DFT results

YScMn3FeGe4 (space group Pmm2) was studied in r2SCAN, where its net magnetic moment μ equals 0.6 Bohr magnetons per atom.